First-principles data

compound; system; method; remark; barrier to reaction from the molecule's energetically most favourable state beside the bond [eV]
Si-rich a-SiN:H with 13 at.% H (Si52N56H16 model); reaction Si-N + NH3 → Si-NH2 + H-N of one molecule with one Si-N bond, mean value for 3 representative bonds; rev-vdW-DF2 on r2SCAN+rVV10 geometries; "barely checked against measurements; the glass is a bond-switching model; probably about 0.2 eV too low, to judge by coupled cluster on molecules; many such bonds gave no path; at some sites the attacked bond doesn't fully break; at some sites a higher saddle may lie on the way; at some sites it includes the molecule's move from another atom, where it may react more easily"; 2.65